Computed values

Compound; Space group; System; Theory; Remark; Substitutional energy [eV]
Zn₂Si₃O₈; C2/m, no. 12; S incorporated on the O sublattice (site 1 of 4), 1 in 24; HSE06; -; 3.25
ordered Ga₀.₈₇₅Al₀.₁₂₅P₀.₂₅Sb₀.₇₅; Cm, no. 8; Sn incorporated on the Ga sublattice (site 4 of 7), 1 in 21; N12; doubtful: it includes the strain energy of another functional's geometry; 0.69
Pb2SnSe2Te; P3m1; Bi substituting for Sn, 1 in 4; HSE06; -; 0.77
Ba₂Au₄Ga₃Sb; P4̄m2, no. 115; Sn incorporated on the Sb sublattice, 1 in 4; LDA; doubtful: it includes the strain energy of another functional's geometry; -0.15
Ni₂AuIn₂; P3m1, no. 156; Cd incorporated on the Au sublattice (6-fold site), 1 in 6; PET-OMat-S (machine-learned potential); -; -0.08
Zr₃NiO; Cmcm, no. 63; Ge incorporated on the Ni sublattice, 1 in 6; r²SCAN+rVV10; -; -0.62
YInO3; P63cm; Tl substituting for In, 1 in 6; PBEsol; -; 2.31
PdAl₂; Pnma, no. 62; Cd incorporated on the Al sublattice (10-fold site), 1 in 16; rev-vdW-DF2; doubtful: it includes the strain energy of another functional's geometry; 0.51
Cd₃HgZn₂Te₆; Pm, no. 6; P incorporated on the Te sublattice (next to 1 Cd and 3 Zn), 1 in 12; HSE06; doubtful: it includes the strain energy of another functional's geometry; 1.89
MoCu₃Te₄; P4̄3m, no. 215; I incorporated on the Te sublattice, 1 in 16; PET-MAD-S 1.6 (machine-learned potential); -; 0.49
pyrite-type palladium pernitride; Pa3̄, no. 205; Cu incorporated on the Pd sublattice, 1 in 16; HSE06; doubtful: it includes the strain energy of another functional's geometry; 0.41
Mn3SnGe2; P6/mmm; Cd substituting for Sn, 1 in 6; PBEsol; -; 1.54